| compound | symmetry | theory | result |
|---|---|---|---|
| F12 Fe1 Sb2 | P-1 | r²SCAN+U+rVV10 | electron mass (at 10° from the normal to the ac plane) 0.72 m_e; electron mass (at 23° from [10−1]) 0.76 m_e; electron mass (at 10° from [101]) 0.79 m_e |
| C12H22N10O8 | P-1 | r²SCAN+rVV10 | electron mass (along a) 0.77 m_e |
| H1 S4 Tl1 | P-1 | r²SCAN+rVV10 | electron mass (at 19° from [1−11]) 0.44 m_e; electron mass (at 30° from [1−1−1]) 1.1 m_e; electron mass (at 13° from [11−1]) 2.0 m_e |
| At2 Lu2 Pb1 | P-3m1 | r²SCAN+rVV10 | electron mass (in the ab plane) 0.26 m_e; electron mass (along c) 1.2 m_e |